| Crystal | Space group | Method | Lowest zone-center optical phonon frequency (negative if imaginary) [cm-1] |
|---|---|---|---|
| NbMo5 | No. 12 | PET-OMAD-S (machine-learned potential) | 165.0 |
| Rb2TiCl4Br2 | No. 139 | GGA-PBEsol | 19.46 |